AMSET (on r²SCAN's bands) predicts that ilmenite CdSnO3 (R-3) has an electron drift mobility in the photodiode of 244.8 cm2/V·s and a hole mobility in the photodiode of 4.8 cm2/V·s.